Calculated properties

[r2SCAN+rVV10] C₁₅H₁₀N₂S in P1̄: effective mass of holes in a direction inclined at 30° to [11̄1] = 8.6 mₑ, effective mass of holes in a direction inclined at 17° to [110] = 16 mₑ, effective mass of holes in a direction inclined at 18° to [101̄] = 26 mₑ